| compound | space group | case | functional | remark | result |
|---|---|---|---|---|---|
| α-quartz SiO2 | P3221 | As on Si's site next to interstitial O, in its lowest form at each charge | DD-r²SCAN | not checked against measurements | Ω_rel for q = -1 with EF at the valence-band maximum 31.7 Å³; V_rel (q = -1, EF = CBM) 11.0 Å³; biaxial strain coefficient of the formation energy ((001) plane, tensile strain positive) in charge state -1, Fermi energy at the valence-band maximum -196 meV/%; strain derivative of the defect formation energy for uniaxial stress along [100] (tensile strain positive), charge state -1, EF at the VBM, minimum over defect orientations -110 meV/%; formation energy change per unit tensile strain under [100] uniaxial stress, highest value over orientations, q = -1, EF at the valence band maximum -65 meV/% |
| reaction Ru(PhEt)(chd)* → Ru(chd)* + PhEt* on Ru(0001) precovered with 5.0 H per nm² | - | 1.59 nm² cell, PhEt: ethylbenzene, chd: 1,3-cyclohexadiene | harmonic transition-state theory on optB88-vdW//rev-vdW-DF2 | the same calculation in rev-vdW-DF2 missed its lab check on clean surfaces' barriers; the search may have missed a lower arrangement of the layer; the path may rise further; only an estimate, as no saddle converged; may be too fast, as any rise to the separated fragments isn't counted | log10(k1/s⁻¹), forward step, T = 200 °C 3.3; log10(k1/s⁻¹), forward step, T = 300 °C 4.9; log10(k1/s⁻¹), forward step, T = 400 °C 6.0 |
| (GaH₃)2(g) → 2 GaH₃(g) | - | - | B2GP-PLYP-D3(BJ)//ωB97X-D3(BJ) | not checked against measurements | 0 K bond dissociation energy 1.07 eV |
| 3C-SiC | F-43m | Ca on Si's site, charge -1, 1 unpaired electron, no free-carrier scattering, 1e20 defects/cm³ | HSE06 (partly with r²SCAN force constants) + T-matrix and Boltzmann transport | the same calculation in r2SCAN missed its lab check on dopants that give free carriers; the defect's scattering is probably a little low; leaves out scattering by the defect's spin or reorientation; from a small supercell, whose images affect the defect strongly | average rate of phonon scattering by defects at 2 THz 0.58 ns⁻¹; average rate of phonon scattering by defects at 3 THz 4.7 ns⁻¹; average rate of phonon scattering by defects at 4 THz 56 ns⁻¹; average rate of phonon scattering by defects at 6 THz 240 ns⁻¹; average rate of phonon scattering by defects at 8 THz 120 ns⁻¹; average rate of phonon scattering by defects at 12 THz 75 ns⁻¹ |
| pseudomorphic Pd/Rh(110) | - | 3-monolayer film | r²SCAN+rVV10 | the slab's magnetism may be an artefact | Φ 4.87 eV; minimum interatomic distance between the first monolayer and substrate Rh 2.71 Å; first-layer Bader charge per atom -0.03 e; size of the outermost atomic layer's Hirshfeld spin moment, per atom 0.18 μB; first moment of the top layer's d-projected DOS relative to EF -1.76 eV |
| o-HfO₂ | Pca2₁ | point defect Ca_Hf | r²SCAN with HSE06 band edges + a polaron self-interaction correction | a charge may not be stable; such peaks were too low in GaN | Eem (radiative e⁻ capture, initial charge -1) 3.83 eV |
| aqueous ionization of [Fe(C₆H₆O₇)(H₂O)₄]⁺ to [Fe(C₆H₅O₇)(H₂O)₃] and H⁺ accompanied by H₂O loss | - | ligand, in any protonation state: citrate | LC-ωPBE-D3(BJ)/SMD//B3LYP-D4 with no outer waters and a literature proton hydration energy | the same calculation in ωB97M-V/SMD missed its lab check; the method's mean absolute error on like measurements is 4.1 log units | pKa (25 °C) -1.9 |
| a free-standing (101) film of 5 cation layers cut from tetragonal (P42/nmc) ZrO2 | - | indexed on a 3.6 × 3.6 × 5.2 Å cell, with 1 × (O added as a peroxide) on each face per 45 Å² cell | r²SCAN+rVV10 | not checked against measurements | surface stress f along the 7.19 Å cell axis (f > 0 for tension) 2.60 N/m; tension-positive surface stress at right angles to the cell's 7.19 Å side 3.53 N/m; absolute off-diagonal component of the surface stress tensor, with one axis along the 7.19 Å cell edge 0.41 N/m |
| dissociative electron attachment to gas-phase ZrCl₄(C₂H₄) yielding ZrCl₃(C₂H₄)⁻ + Cl | - | - | PBE0-D3(BJ)//ωB97X-D3(BJ) | not checked against measurements | thermochemical threshold at 0 K 1.48 eV |
| gaseous C2F6 | - | name: hexafluoroethane | ωB97X-D3(BJ) | - | R_C–F 1.331 Å; internuclear separation R(C–C) 1.553 Å |
| palladium silicide (Pd₂Si) | P6̄2m | point defect V_Pd | GGA-PBEsol | the same calculation in r2SCAN missed its lab check on diffusion in compounds; the crystal distorts easily, so it may depend on the cell | activation energy for migration within the ab plane 1.13 eV; activation energy for diffusion in the basal plane (formation + migration), stoichiometric crystal at 300 °C 2.24 eV; Em along c 0.88 eV; c-axis diffusion activation energy Q, E_f + Em, stoichiometric composition at 300 °C 1.99 eV |
| β-Si₃N₄ | - | (Mg_Si + V_N) complex, N site with 3 Si ligands, mean bond length 1.74 Å, net spin moment 1 μB when the charge is -2 and 0 μB when it is -3 | DD-r²SCAN | the pair isn't bound at some charges | ΔQ (-2/-3) 1.40 amu^½ Å; maximum atomic displacement between charge states -2 and -3 0.12 Å |
| β-Ga₂O₃ | - | vacant O lattice site, 1×10²⁰ cm⁻³ defects in charge state +2 on the threefold O site adjoining two tetrahedrally coordinated Ga, excluding scattering by free carriers | HSE06 (partly with r²SCAN force constants) + T-matrix and Boltzmann transport | the same calculation in r2SCAN missed its lab check on dopants that give free carriers; the defect's scattering is probably a little low; the longest shear waves are probably too slow; a lower structure may have been missed; this charge state may not be the stable one | average rate of phonon scattering by defects at 1 THz 0.69 ns⁻¹ |
| WO3 | P21/c | Al on W's site | DD-RSH-CAM | - | (3+/2+) defect level above the top of the valence band 1.12 eV; (3+/2+) defect level below the bottom of the conduction band 2.75 eV; (2−/3−) defect level above the top of the valence band 2.40 eV; (2−/3−) defect level below the bottom of the conduction band 1.47 eV |
| gas-phase dissociation Mn(MeCp)(CO) → Mn(CO) + MeCp | - | - | PBE0-D3(BJ)//ωB97X-D3(BJ) | not checked against measurements; a ligand is only loosely held, with no true bond | 0 K bond dissociation energy 3.27 eV |
| Ge–Si bond oxidation in Ge(GeH₃)₂(OH)-SiH₃ (SiGe model cluster) by aqueous HO₂⁻ | - | 3 extra explicit H2O, [etchant] = 1 M, multistep oxidation pathway | ωB97M-V/C-PCM//B3LYP-D4 | this method missed its lab check | reactant-complex free energy at 25 °C, referenced to the free reactants 6.7 kJ/mol; first transition-state free energy referenced to the reactants at infinite separation (silicon–oxygen bond formation, 25 °C) 27.3 kJ/mol; free energy at 25 °C of the 1st intermediate, before bond scission, taking the separated reactants as zero -1.9 kJ/mol; ΔG(INT2) vs. separated reactants (bond broken, site left vacant, 25 °C) -25.9 kJ/mol; Gibbs energy of the third transition state relative to the separated reactants (Ge-O forms and O-O breaks, 25 °C) 4.7 kJ/mol; ΔGPC relative to isolated reactants (T = 25 °C) -449.9 kJ/mol |
| a-InGaZnO₄ obtained at a quenching rate of 3 K ps⁻¹ | - | O atom (neighbours Ga at 1.94 Å (which has 5 O), Zn at 2.01 Å (4 O), In at 2.06 Å (4 O); 2.79 Å from the defect) at an O vacancy (charge 0; the missing O was bonded to 1 Ga and 2 Zn; nearest metals Ga at 1.4 Å, Zn at 1.8 Å, Zn at 1.9 Å, Ga at 2.9 Å and Ga at 3.0 Å) | LAK on r²SCAN geometries | such values missed their lab check; a learned potential made the glass; the sign means little, as η is near 1 | ¹⁷O C_Q 4.30 MHz; electric field gradient asymmetry parameter 0.95 |
| Si | - | substitutional vanadium, defect charge -1, spin moment 2 μB, concentration 1·10²⁰ cm⁻³, neglecting scattering by free electrons and holes | HSE06 (partly with r²SCAN force constants) + T-matrix and Boltzmann transport | the same calculation in r2SCAN missed its lab check on dopants that give free carriers; leaves out scattering by the defect's spin or reorientation; from a small supercell, whose images affect the defect strongly | average inverse relaxation time for phonon-defect scattering at 1 THz (mass term only) 0.018 ns⁻¹; average inverse relaxation time for phonon-defect scattering at 1.5 THz (mass term only) 0.10 ns⁻¹; average inverse relaxation time for phonon-defect scattering at 2 THz (mass term only) 0.39 ns⁻¹; average inverse relaxation time for phonon-defect scattering at 3 THz (mass term only) 4.7 ns⁻¹; average inverse relaxation time for phonon-defect scattering at 4 THz (mass term only) 29 ns⁻¹; average inverse relaxation time for phonon-defect scattering at 6 THz (mass term only) 19 ns⁻¹ |
| gas-phase reaction SeMeI → SeMe + I | - | - | ωB97M-V//PBE0-D3(BJ) | spin-orbit coupling is treated only roughly | BDE at 298 K 158.3 kJ/mol; reaction free energy at 298 K and 1 bar 125 kJ/mol; reaction free energy at 500 K and 1 bar 101 kJ/mol; reaction free energy at 700 K and 1 bar 78 kJ/mol |
| cubic diamond (C) | - | point defect In_C, charge state -1 | HSE06 hybrid DFT | from a small supercell, whose images affect the defect strongly | d_In–C (4 nearest C) 1.88 Å; In–C bond-stretching force constant (4 nearest C neighbours) 31.4 eV/Å² |
| parallel bilayer of HfS2 on GaS in AbbA AbC stacking | - | stacking listed bottom to top, anions in uppercase, layers strained to a common in-plane lattice constant | optB86b-vdW | not checked against measurements | dipole potential step (upper vacuum relative to lower vacuum) -130.2 mV |
| Si–O bond cleavage by H₃PO₄ in the low-k organosilicate cluster model Si(CH₃)(OH)₂-OSi(OH)₃ in aqueous solution | - | 3 additional explicit water molecules, 1 M etchant, associative mechanism, second alternative to the lowest pathway found | ωB97M-V/SMD//B3LYP-D4 | this method missed its lab check | activation free energy at 25 °C (largest rise from the reactants or any earlier minimum) 98.1 kJ/mol |
| SiI₄/CoSi₂(111) adsorption system, bare substrate with Si-Co-Si trilayer termination | - | adsorbed without dissociation, 0.91/nm² | rev-vdW-DF2 | not checked against measurements; at best metastable, as a reacted form is lower in r2SCAN+rVV10 | E_slab+ads − E_slab − E_ads,free -1.46 eV |
| hafnium zirconium oxide (HfZrO₄) | Pc | (C_O + C_O) complex, polar orthorhombic polymorph, Hf/Zr ordered in alternate (001) layers, net charge -2, O sites with coordination shells [2 × Hf at 2.12–2.24 Å + 2 × Zr at 2.15–2.26 Å] and [2 × Zr at 2.03–2.16 Å + 1 × Hf at 2.13 Å] | r2SCAN meta-GGA | such values missed their lab check | O 1s binding energy shift from the defect-free crystal in the initial-state approximation, for one atom 2.6 Å from the defect centre (lower value of 2 site types at this distance) -0.65 eV; initial-state O 1s core-level shift (CLS, binding-energy scale) from pristine bulk for one atom in the shell 2.6 Å from the defect center, higher in value of the shell's 2 site classes -0.47 eV; ΔEB(O 1s) w.r.t. perfect bulk (initial-state approx., 1 atom, 3.0 Å from defect center) -0.31 eV; ΔEB(O 1s) w.r.t. perfect bulk (initial-state approx., 1 atom, 3.1 Å from defect center) -0.18 eV; average change in oxygen 1s binding energy from its perfect-crystal value for 2 atoms 3.2 Å from the defect center (initial-state approximation) -0.24 eV; ΔEB(O 1s) w.r.t. perfect bulk (initial-state approx., 1 atom, 3.3 Å from defect center) -0.25 eV |